Calculations on the F_O defect in a-In-Ga-Zn-O with a cation ratio of In:Ga:Zn = 3:2:1 (at an O site originally bonded to Ga at 1.98 Å, Ga at 2.11 Å, In at 2.12 Å, In at 2.19 Å) with HISS (remark: a learned potential made the glass; not checked against measurements; one site in one model; in a larger cell the conduction band may take its electrons) yield a (+/−) CTL below the CBM of -0.77 eV.

Calculations on the cleavage of the Al–O bond by HBr in water for the Al(OH)2(H2O)-OAl(OH)2(H2O) cluster model of Al2O3 (3 further explicit waters, etchant at 1 mol/L, its parts already together, direct path with no adduct) with r²SCAN-D4/SMD//B3LYP-D4 (remark: this method missed its lab check; the change with temperature is unreliable; the metal has fewer neighbors than in many solids, so may react far more easily than its film; the metal may hold too few waters; ωB97M-V's barriers on metals are below measured ones; forms with a further bridge, which can be much lower, were left out) yield a log10 of the per-bond transition state theory rate in s⁻¹ at 80 °C with 1 M preformed etchant complex of 5.1.

With r²SCAN, we obtain for an O atom (bonded to 1 In and 2 Zn; 1.62 Å from the defect) at an O vacancy holding two H (charge +2; as one H on metal and a hydroxyl; the missing O was bonded to 1 In, 1 Ga and 1 Zn; nearest metals Ga at 1.8 Å, In at 2.4 Å, Zn at 2.5 Å, Zn at 3.0 Å and Ga at 3.6 Å) in glassy InGaZnO4 (remark: not checked against measurements; a learned potential made the glass; without the cell's charged background, about 0.2 eV higher per unit of positive charge; with the core hole its sign may differ) an O 1s binding energy shift without final-state effects, relative to the O average in the defect-free film of 0.40 eV and a change in the atom's initial-state O 1s binding energy on introducing the defect of 0.71 eV.

Calculations on the gas-phase dissociative electron attachment e⁻ + ZrCl2(NMe2)2 → ZrCl2(NMe2) + NMe2⁻ with ωB97M-V//ωB97X-D3(BJ) (remark: not checked against measurements) yield a reaction threshold energy from thermochemistry at 0 K of 3.31 eV.

With r²SCAN+rVV10, we obtain for the band of the bend of OH bonded to two Hf (the highest in wavenumber of 3 such; one mode per cell) at the reacting site after the step OH* + EtSH → SEt* + H2O on hydroxylated monoclinic HfO2(-111), with 2.3 terminal OH and 2.3 bridging OH per nm² (1.3 nm² cell) (remark: such values missed their lab check in r2SCAN+rVV10; the product may have lower forms) a harmonic normal-mode frequency of 1046 cm-1 and a harmonic vibrational frequency upon H-to-D isotopic substitution of 760 cm-1.

Calculations on an O atom (bonded to 1 In and 3 Zn at 1.94 to 2.22 Å) in amorphous indium-zinc oxide (1:2 In:Zn) (defect-free, quenched sample 2) with r²SCAN (remark: such values missed their lab check; a learned potential made the glass) yield a nuclear quadrupole coupling constant C_Q of ¹⁷O of 1.81 MHz and an electric field gradient asymmetry parameter of 0.77.

Calculations on the reaction Hacac → C5H7O2* + H* (by C-H scission; Hacac = acetylacetone (enol)) on clean (110) facet of W (1.13 nm² cell) with rev-vdW-DF2//r²SCAN+rVV10 (remark: not checked against measurements) yield a ΔE_rxn (separated reactants → adsorbed products, surface annealed) of -3.20 eV.

With RPBE//rev-vdW-DF2, we obtain for the Al(CH3CH(CH2)CH3)Cl fragment adsorbed on the aluminum-terminated (110) surface of Al3Ta (remark: the same calculation in rev-vdW-DF2 missed its lab check) a ΔEf [Al(s), CH4(g), HCl(g), H2(g) reference] of 1.71 eV.

With PBEsol + Boltzmann transport with a constant mean free path, we obtain for yttrium nickel borocarbide (YNi2B2C) (I4/mmm, #139) (r2SCAN structure) (remark: not checked against measurements) a Δρ⊥/ρ0 (orbital, averaged over three axes, Bλ = 100 T·nm) of 1.4 %, a Δρ⊥/ρ0 (orbital, averaged over three axes, Bλ = 1000 T·nm) of 31 %, a longitudinal orbital magnetoresistance Δρ/ρ at Bℓ = 100 T nm, averaged over three axes of 0.56 % and a longitudinal orbital magnetoresistance Δρ/ρ at Bℓ = 1000 T nm, averaged over three axes of 14 %.

Calculations on the reaction C2H5* + H2O → C2H6 + OH* at a full inhibitor layer of iodoethane (bound by EtI → C2H5* + I*; 2.7 per nm²) on clean (111) facet of Cu (1.48 nm² cell) with r²SCAN+rVV10 (remark: this method missed its lab check on layers' densities and losses) yield an activation barrier relative to the adsorbed state of 0.58 eV, an apparent activation energy relative to the separated reactants of 0.40 eV, a reaction energy to the adsorbed products, relative to the separated reactants of -1.25 eV, a reaction energy from the separated reactants to the separated products of -0.87 eV and a product desorption energy of 0.38 eV.

Calculations on a Ge_Si center in beta-silicon nitride (charge -2, Ge relaxed off the site, like an interstitial beside a vacancy, no free-carrier scattering, 1e20 defects/cm³, averaged over directions) with HSE06 (partly with r²SCAN force constants) + T-matrix and Boltzmann transport (remark: the same calculation in r2SCAN missed its lab check on dopants that give free carriers; the defect's scattering is probably a little low; may not be converged in the phonon mesh; this method makes the pure crystal's conductivity far too high) yield an increase in inverse thermal conductivity at 300 K of 7.8 m K/kW.

With r²SCAN+rVV10//rev-vdW-DF2, we obtain for the reaction MoOCl4* + SiCl3* → MoOCl3* + SiCl4* on Si-terminated hexagonal MoSi2(10-11) (remark: the same calculation in rev-vdW-DF2 missed its lab check; further bonds break past the saddle) a ΔE‡ from the separately adsorbed reactants of 1.07 eV.

With transition-state theory on r²SCAN+rVV10, we obtain for the reaction O-H* + Ru(EtCp)2 → O-Ru(EtCp)* + EtCpH (Ru(EtCp)2 = bis(ethylcyclopentadienyl)ruthenium) at a full inhibitor layer of hexamethyldisilazane (bound by SiMe3(NHSiMe3) + H* → SiC3H9* + SiC3H11N; 0.7 per nm²) on methylated amorphous SiO2 (a model of SiOCH), with 2.8 Si-CH3 and 1.4 OH per nm² (1.45 nm² cell, gas at 10 Pa) (remark: not checked against measurements; one patch of a glass that a learned potential made; the slab may have a lower form; with estimated vibrations) a log10 of the net turnover frequency in s⁻¹ at 150 °C, neglecting competing reactions of -25.5, a log10 of the net turnover frequency in s⁻¹ at 250 °C, neglecting competing reactions of -19.8 and a log10 of the net turnover frequency in s⁻¹ at 350 °C, neglecting competing reactions of -16.0.

With PBE0-D3(BJ)//ωB97X-D3(BJ), we obtain for the gas-phase dissociative ionization e⁻ + TaCl4(OiPr) → TaCl3(OiPr) + Cl⁺ + 2 e⁻ (remark: not checked against measurements) a reaction threshold energy from thermochemistry at 0 K of 16.90 eV.

With PBE0-D3(BJ)//ωB97X-D3(BJ), we obtain for the gas-phase ligand exchange Cu(iPr-amd) + Al(CH3)2Cl → CuCl + Al(iPr-amd)(CH3)2 (iPr-amd: N,N'-diisopropylacetamidinate) (remark: not checked against measurements) a H(TS) − ΣH(isolated starting reactants) at 298 K for step 2 of 2 on the singlet path of -215.5 kJ/mol.

With r²SCAN+rVV10//rev-vdW-DF2, we obtain for the reaction MoH2Cp2* → MoH2(cyclo[CCHCHCHCH])(Cp)* + H* on Mo(110) precovered with 11.4 NH per nm² (1.75 nm² cell) (remark: the same calculation in rev-vdW-DF2 missed its lab check on clean surfaces' barriers; it may split as it lands; the layer rearranges into a higher form than its reference, and a lower one may exist; the barrier may be too low, as DFT didn't follow the whole path) a reaction barrier measured from the adsorbed reactant of 1.52 eV.

Calculations on gaseous Rh(hfac)(C2H4) (name: (ethylene)(hexafluoroacetylacetonato)rhodium) with binary-encounter-Bethe (BEB) theory on Hartree-Fock orbitals with an ωB97M-V threshold (remark: not checked against measurements; Hartree-Fock's electronic state may differ from DFT's) yield a total ionisation cross section σ_ion for 70 eV electrons of 24.8 Å², a total ionisation cross section σ_ion for 100 eV electrons of 25.8 Å², a total ionisation cross section σ_ion for 200 eV electrons of 22.6 Å², a total ionisation cross section σ_ion for 500 eV electrons of 14.4 Å² and a total ionisation cross section σ_ion for 1000 eV electrons of 9.07 Å².

Calculations on a H_i center in rock-salt magnesium oxide (in the growth that favours it most, with chemical potentials relative to the elements of -0.71 eV for H) with r²SCAN with HSE06 band edges (remark: not checked against measurements) yield a formation energy (charge +1, Fermi level at VBM) of -0.66 eV, a formation energy (charge 0, Fermi level at VBM) of 4.63 eV, a formation energy (charge -1, Fermi level at VBM) of 8.98 eV and a defect formation energy E^f for a mid-gap Fermi level of 2.60 eV.

Calculations on the reactant complex of the gas-phase abstraction CuI + CH3 → Cu + CH3I (doublet) with PW6B95-D3(BJ)//ωB97X-D3(BJ) (remark: not checked against measurements) yield a H_rel (298 K, separated reactants as zero) of -110.7 kJ/mol.

Calculations on the rock-salt TaC(001) / bcc W(110) junction (listed from the bottom up, matched at 5:7 surface cells, strained by up to 0.3%, each crystal's close-packed rows turned from the last one's by 9°) with r²SCAN (remark: an idealized interface) yield an areal net Bader charge density of the lower TaC slab of -2.1 e/nm² and a Q_Bader/A of the upper W of 2.1 e/nm².

With PBEsol + Landauer transport, we obtain for the Ta-decorated (10-13)[1-210] symmetric tilt grain boundary in hcp Ru (substituting for Ru, 2.25 solute atoms per nm²) (remark: the same calculation in r2SCAN missed its lab check on pure metals' clean boundaries; may not be converged) an increase in resistance-area product over the clean boundary of 0.102 fΩ m², a specific resistance of 0.422 fΩ m², a 1 − T̄ (T̄ = mean electron transmission probability) of 42.4 % and a ballistic Landauer conductance per unit area of 1.006 ×10¹⁵ S/m².

Calculations on the gas-phase reaction Al(OtBu)3 → Al(OtBu)2 + OtBu with a collision-limit estimate on ωB97M(2)//PBE0-D3(BJ) (remark: not checked against measurements) yield a log10 of an upper bound on the high-pressure rate constant in s⁻¹ at 200 °C of -33.1, a log10 of an upper bound on the high-pressure rate constant in s⁻¹ at 300 °C of -23.6 and a log10 of an upper bound on the high-pressure rate constant in s⁻¹ at 400 °C of -16.9.

Calculations on adsorbed CHOH on Si-terminated Mo3Si(110) with rev-vdW-DF2 yield a sum of net atomic Bader charges over the adsorbate of -1.03 e, a Δφ on adsorption at 1.35 nm² per adsorbate of -0.27 eV and a largest harmonic frequency of the adsorbed species of 3497 cm-1.

Calculations on atomic H adsorbed on bare amorphous Al2O3 (coverage 0.90 per nm²) with rev-vdW-DF2//r²SCAN+rVV10 (remark: not checked against measurements; a self-trapped state could be lower; the gap nearly closes, so it's sensitive to the cell and method; one small patch, and a learned potential made the glass) yield an energy of adsorption, negative when adsorption is favorable of -1.24 eV and an Ead referenced to 0.5 H2 of 1.19 eV.